First-principles data

| Crystal | Case | Theory | Remark | Result |
|---|---|---|---|---|
| elementary step Al(C2H5)3* → Al(C2H5)2* + C2H5* on θ-CuAl2(001) with Al termination | - | RPBE//rev-vdW-DF2 | the saddle has no imaginary mode on a rigid slab | activation barrier from the adsorbed reactant 0.27 eV; energy of the transition state relative to the gas-phase reactant 0.25 eV |
| the reaction SiFCH3* → SiCH3* + F* on W(110) | - | rev-vdW-DF2 | this method missed its lab check | activation barrier from the adsorbed reactant 0.06 eV |
| reaction AlCpI* → AlI* + (Cp)* on Al-terminated Al3Ti(110) | - | r2SCAN+rVV10//rev-vdW-DF2 | the same calculation in rev-vdW-DF2 missed its lab check | activation barrier from the adsorbed reactant 0.59 eV |
| step with initial state SiC* and final state C* + Si* on Ir (111) | - | r2SCAN+rVV10//rev-vdW-DF2 | the same calculation in rev-vdW-DF2 missed its lab check | activation barrier from the adsorbed reactant 0.23 eV |
| surface reaction *HCl → *Cl + *H on the Rh(111) surface already carrying 4.0 chlorine atoms per nm² | surface cell area 1.01 nm² | RPBE//rev-vdW-DF2 | an adsorbed state may be short-lived; the saddle is mainly another motion than the bond's breaking; the reactant is unbound in this method, so this means little | activation barrier from the adsorbed reactant 0.04 eV |
| RuI3_ads → RuI2_ads + I_ads step on the Ru/Si-terminated surface of CsCl-type RuSi(110) | - | r2SCAN+rVV10//rev-vdW-DF2 | the same calculation in rev-vdW-DF2 missed its lab check | activation barrier from the adsorbed reactant 0.17 eV |
| Cl atom transfer from adsorbed Al(C2H5)Cl to the Al-terminated RuAl(100) surface, leaving Al(C2H5)* | - | rev-vdW-DF2 | this method missed its lab check | activation barrier from the adsorbed reactant 0.58 eV |
| CH2NCH2(a) → CH2N(a) + CH2(a), TiN(100), N/Ti termination | - | optB88-vdW//rev-vdW-DF2 | the same calculation in rev-vdW-DF2 missed its lab check | activation barrier from the adsorbed reactant 1.78 eV |